r²SCAN gives diffusion of the pair of substitutional C and a vacancy on N sites along the (10-12) twin boundary in WC-type TaN (remark: not checked against measurements) a segregation energy referenced to the identical defect in bulk TaN (negative values favor segregation) of -1.64 eV.